{"formula": "HfTaNbWC4", "sg": "No. 8", "case": "ε_[001] = -1.5%, uniaxial", "xc": "PET-OMat-S (machine-learned potential)", "mean atomic volume [Å3/atom]": 11.3}
{"formula": "yttrium bismuth oxide (YBiO4)", "sg": "No. 141", "case": "-2.4% equibiaxial strain in (001)", "xc": "r2SCAN", "mean atomic volume [Å3/atom]": 15.1}